Simulation summary

| Formula | Space group | Case | Theory | Remark | Result |
|---|---|---|---|---|---|
| GaGe$_{2}$Bi | I$\bar{4}$2d | - | DFT (r2SCAN) | - | ΔE$_{f}$ 0.1 eV/atom |
| Cr2AuSe4 | Fd-3m | - | DFT-PBEsol | - | average DOS within approximately ±0.4 eV of the Fermi level 0.372 states/eV per atom; spin polarization near E$_{F}$ 59.67 %; modulus of rigidity (Hill average) 20.93 GPa; Young's modulus E in the Hill approximation 58.12 GPa; elastic stiffness c11 110.1 GPa; elastic stiffness c12 75.22 GPa |
| Ga$_{3}$Al$_{3}$P$_{2}$As$_{4}$ | Pm | - | vdW-DF3-opt1 | doubtful: it includes the strain energy of another functional's geometry | ΔE$_{f}$ -0.5 eV/atom |
| Ge$_{10}$Si$_{3}$C$_{3}$ | P3m1 | neutral Ge vacancy (site 3 of 10), 48-atom cell, chemical potentials of the pure elements | DFT-PBEsol | doubtful: a label or description may not fit the structure that was computed | defect formation energy -0.3 eV |
| LaCN$_{2}$F (110) surface | P2$_{1}$/m | 6.3 Å thick layer | r2SCAN+rVV10 | - | E$_{surf}$ 0.7 J/m2 |
| ZrTiGeSi$_{3}$ | C2 | - | DFT (r2SCAN) | - | shortest interatomic distance 2.589 Å |
| Ti6RuFe | - | (100) film, about 11 Å thick ({110} on the underlying tetragonal axes) | DFT-PBEsol | - | lattice constant a 4.230 Å; lattice constant b 13.33 Å; avg. NN distance r$_{NN}$ 2.559 Å; thickness between the outermost atoms 8.441 Å |
| BaMg$_{2}$As$_{2}$O$_{8}$ | R$\bar{3}$ | substitutional Sn on the As site, 1 out of 8 | DFT (r2SCAN) | - | net spin magnetization integrated over the cell 1 μB; maximum local spin moment 0.607 μB |